Computed values

[DFT-r2SCAN] ordered Ta₀.₅Nb₂.₅Co₂Ni (Imm2, No. 44): density of states within about 0.4 eV of the Fermi level = 0.748 states/eV per atom, spin polarisation near the Fermi level = 20.05 %, largest spin moment on one atom = 1.343 μB
[r2SCAN+rVV10] RuRh₂In₃ (I4/mmm, No. 139): density of states within about 0.4 eV of the Fermi level = 0.302 states/eV per atom